[PET-MAD-S 1.6 (machine-learned potential)] Cu3Y2Si in Fmmm, No. 69, neutral vacant Si site, pure-element reservoirs, 36-atom supercell: E_form = 2.25 eV
[optB88-vdW] Zn3Mg4 in P63/m, No. 176, (0001) facet, 4.6 Å thick layer (remark: doubtful: it includes the strain energy of another functional's geometry): surface energy γ = 0.87 J/m2
[r2SCAN+rVV10] ScSbSe3, Pb atom occupying a Sb lattice site in a sheet, 1 in every 4 substituted: computed largest gap near E_F = 0.908 eV, computed E_LUMO − E_HOMO = 0.000 eV
[r²SCAN] Ba3AsPS8 in P3m1, No. 156: V/N = 26.5 Å³/atom
[HLE16] CrSc2H6 in Fm-3m, No. 225 (remark: doubtful): hole effective mass m_h* harmonically averaged over directions = 4.373 m_0
[SCAN] wurtzite-derived Mg2PN3, B atom occupying a P lattice site, 1 in every 6 substituted: total magnetic moment per cell = 1.991 Bohr magnetons, largest local magnetic moment (spin contribution) = 0.482 Bohr magnetons
[r²SCAN] W, substitutional Re, 1 in every 32 substituted: length of lattice vector a = 3.168 Å, mean dopant-site bond length (CN = 8) = 2.738 Å, change in cell volume per atom = -0.261 %
[GGA-PBEsol] PtIrCa2N2 in Pmmm, No. 47: V/N = 16.4 Å³/atom
[MS-PBEl] HfSn2F8 in C2/m, No. 12, atomically thin sheet, 2 layers thick: IP = 6.50 eV
[HSE06] RuK4N6O12 in R-3, No. 148, neutral vacant N site, cell size N_atoms = 46: computed largest gap near E_F = 3.048 eV, computed E_LUMO − E_HOMO = 3.048 eV, total magnetic moment per cell = 1 Bohr magnetons, largest local magnetic moment (spin contribution) = 0.343 Bohr magnetons
[r2SCAN+SOC] Au6SrSi in R-3m, No. 166: V/N = 21.3 Å³/atom
[r²SCAN] InAl3Ba6O12 in Amm2, No. 38: formation enthalpy = -2.91 eV per atom
[SCAN] A15 AlMo3, Sc atom occupying an Al lattice site, 1 in every 8 substituted: DOS near E_F (about ±0.4 eV) = 0.449 states/eV per atom
[GGA-PBEsol] HfTa5Mo6 in Immm, neutral Hf-on-Ta antisite (site 1 of 3), 24-atom cell, from the pure elements: E_form = 0.51 eV
[HSE06] Ta3HfC2As2 in P3m1, No. 156: DOS near E_F (about ±0.4 eV) = 0.219 states/eV per atom
[BEEF-vdW] Co2Np in Fd-3m, No. 227: DOS near E_F (about ±0.4 eV) = 2.361 states/eV per atom, largest local magnetic moment (spin contribution) = 0.000 Bohr magnetons [lab value: ordered moment 0.5 μB (cubic Laves phase (MgCu2 type), for Np, neutron diffraction or Mössbauer)]
[HSE06] Mn2CrC in Cmcm, No. 63, neutral vacant Mn site, cell size N_atoms = 24: DOS near E_F (about ±0.4 eV) = 0.553 states/eV per atom
[rVV10] ReMo2S5Te in Cm, No. 8, atomically thin sheet, 1 monolayer: energy of cleavage = 0.47 J/m2
[PET-OMat-S (machine-learned potential)] Al3NiPt4Y2 in P-4m2, No. 115, neutral vacant Pt site (site 3 of 3), pure-element reservoirs, 30-atom supercell: E_form = 2.62 eV
[HSE06] CaMgIn in P4/nmm: DOS near E_F (about ±0.4 eV) = 0.387 states/eV per atom
[MS1] Cu4Ag in C2/m, No. 12, (001) facet, 8.2 Å thick layer (remark: doubtful: it includes the strain energy of another functional's geometry): surface energy γ = 1.66 J/m2
[BEEF-vdW] C54-TiSi2: DOS near E_F (about ±0.4 eV) = 0.377 states/eV per atom
[LDA] Ag3YCa5 in Amm2, No. 38 (remark: doubtful: it includes the strain energy of another functional's geometry): formation enthalpy = -0.16 eV per atom
[r²SCAN] ZrHfCN in P3m1, No. 156: V/N = 12.3 Å³/atom